4H-SiC, interstitial C, net spin 0 μB at charge +2 and 1 μB at charge +1 by HSE06 + one-dimensional multiphonon theory (remark: such values missed their lab check badly, and real capture can be far faster) => hole capture cross section by direct multiphonon emission at 300 K for the defect in charge state +1 6.5e-19 cm², hole capture cross section by direct multiphonon emission at 150 K for the defect in charge state +1 9.3e-20 cm², hole capture cross section by direct multiphonon emission at 450 K for the defect in charge state +1 1.8e-18 cm², C_p (300 K, direct multiphonon capture, defect charge q = +1 before capture) 5.9e-12 cm³/s, activation energy of the hole capture cross section near 300 K for charge state +1 0.07 eV